compound	space group	case	method	remark	result
β-Ga2O3	C2/m	Ca on Ga's site next to interstitial H, charge +1, spin 1/2, on the Ga site with 6 O at a mean 2.00 Å, about C1 symmetry, nucleus: Ca with 6 O at 2.14 to 2.31 Å, part of the defect, 2.31 Å from the atom with the most spin	HSE06 hybrid DFT	-	C_Q(⁴³Ca) 4.24 MHz; asymmetry parameter η 0.59; atomic spin population (Voronoi partitioning) -0.001 electrons; s-projected spin magnetization within the atom's PAW sphere -0.001 electrons; d-orbital spin population in the atom's PAW sphere -0.001 electrons
alpha-Al2O3	R-3c	Ca on Al's site next to Mg on Al's site, charge -1, spin 1/2, about C1 symmetry, nucleus: Ca with 6 O at 2.08 to 2.33 Å, part of the defect, 2.12 Å from the atom with the most spin	PBEsol on HSE06 geometries	-	C_Q(⁴³Ca) -4.85 MHz; atomic spin population (Voronoi partitioning) 0.019 electrons
wurtzite GaN	-	nearest-neighbor Ca_Ga–As_N pair, charge +2, spin 1/2, about C1 symmetry, nucleus: Ca with 6 N at 2.17 to 2.65 Å and 2 Ga at 2.55 to 2.66 Å, part of the defect, 2.76 Å from the atom with the most spin	r2SCAN on HSE06 geometries	-	C_Q(⁴³Ca) 3.19 MHz; atomic spin population (Voronoi partitioning) 0.019 electrons
monoclinic HfO2	P2_1/c, monoclinic	nearest-neighbor Zr_Hf–Ca_Hf pair, charge -1, spin 1/2, about C1 symmetry, nucleus: Ca with 7 O at 2.20 to 2.39 Å, part of the defect, 2.36 Å from the atom with the most spin	DD-PBE0 on HSE06 geometries	this charge is never the stable one	C_Q(⁴³Ca) -3.93 MHz; atomic spin population (Voronoi partitioning) 0.014 electrons